Computed values

amorphous SiO₂ surface with an OH density of 4.1 nm⁻², reaction O-H* + (O)2HfCl2* → (O)3HfCl* + HCl (later ligand exchange; following O-H* + HfCl4 → O-HfCl3* + HCl and then O-H* + O-HfCl3* → (O)2HfCl2* + HCl; the grafted Hf is bonded to two O and one OH of the surface), 1.45 nm² cell by RPBE//r2SCAN+rVV10 (remark: r2SCAN+rVV10 missed its lab check on barriers; one patch of a glass that a learned potential made) → forward activation energy 0.87 eV, E_a,rev (from adsorbed products) 0.22 eV, overall kinetic barrier for reaction and desorption (largest cumulative climb between any state and a later one) 0.87 eV
low-density non-crystalline InGaZnO₄ (mass density 4.75 g/cm³), O atom (bonded to 1 In and 2 Ga; 2.65 Å from the defect) at an O vacancy holding one H (charge +1; as H on metal; the missing O was bonded to 2 In, 1 Ga and 1 Zn; nearest metals Ga at 2.0 Å, In at 2.0 Å, In at 2.5 Å, Zn at 2.8 Å and Zn at 3.5 Å) by LAK on r2SCAN geometries (remark: such values missed their lab check; a learned potential made the glass) → nuclear quadrupole coupling constant C_Q of ¹⁷O -4.77 MHz